First-principles data

According to PBE, ZrW3TiC5 (R3m, #160) (+2.4% equibiaxial strain in (0001), other strain components zero) has a density of states N(E) averaged over approximately E_F ± 0.2 eV of 0.419 states/eV per atom.
At the PBE level, FeBiI (Pmn21) (-2.25% uniaxial strain along [001]) shows a density of states N(E) averaged over approximately E_F ± 0.2 eV of 0.730 states/eV per atom, a spin polarisation near the Fermi level of -48.13 % and a maximum local spin moment of 1.848 Bohr magnetons.
According to r2SCAN, Ti4NbN5 (C2/m, #12) has a density of states N(E) averaged over approximately E_F ± 0.2 eV of 0.413 states/eV per atom.
At the LAK level, MgFeO3 (R-3) (remark: doubtful: the average over energy may be far from the value at the Fermi level itself, and can even change the other way) shows a density of states N(E) averaged over approximately E_F ± 0.2 eV of 0.579 states/eV per atom.
According to PW91, PbGe4 (I-4m2, #119) (+3.6% (001) biaxial strain) has a density of states N(E) averaged over approximately E_F ± 0.2 eV of 0.175 states/eV per atom, an E(ε) − E(0) of 15.86 meV/atom and a mean biaxial stress (tension positive) of 2.378 GPa.
At the PBEsol level, Ti3Co2Al2 (C2/m, #12) shows a density of states N(E) averaged over approximately E_F ± 0.2 eV of 0.882 states/eV per atom.
According to PBE+D3(BJ), niobium ditelluride (R3m, #160) (external pressure of 8 GPa) has a density of states N(E) averaged over approximately E_F ± 0.2 eV of 0.875 states/eV per atom and a Fermi velocity averaged over the Fermi surface of 2.647 10⁵ m/s.
According to AM05+SOC, PdNiSi (P3m1, #156) (ε = +1.5% along [1-100], all other strain components zero) has a density of states N(E) averaged over approximately E_F ± 0.2 eV of 0.510 states/eV per atom.
At the SCAN level, WHfSe2Te2 (P-6m2) shows a density of states N(E) averaged over approximately E_F ± 0.2 eV of 0.300 states/eV per atom.
According to AM05, HfZrPtSe6 (P3m1) has a density of states N(E) averaged over approximately E_F ± 0.2 eV of 0.141 states/eV per atom.
At the PBEsol level, a 2D sheet of Al2Se2Te shows a density of states N(E) averaged over approximately E_F ± 0.2 eV of 0.211 states/eV per atom.
At the PBEsol level, Fe2CoPd (P4/mmm, #123) (-4.5% equibiaxial strain in (001), other strain components zero) shows a density of states N(E) averaged over approximately E_F ± 0.2 eV of 0.855 states/eV per atom, a Fermi velocity averaged over the Fermi surface of 3.126 10⁵ m/s, a spin polarisation near the Fermi level of -56.10 % and a maximum local spin moment of 2.722 Bohr magnetons.